First-principles data

[LAK on r2SCAN geometries] amorphous InGaZnO4 of low density (5.53 g/cm³), O atom (bonded to 1 In, 2 Ga and 1 Zn; 3.48 Å from the defect) at an O vacancy holding two H (charge 0; as two H on metals; the missing O was bonded to 2 In and 1 Zn; nearest metals In at 2.0 Å, Zn at 2.1 Å, In at 2.1 Å, Zn at 3.6 Å and Zn at 3.6 Å) (remark: such values missed their lab check; a learned potential made the glass): ¹⁷O C_Q = -1.26 MHz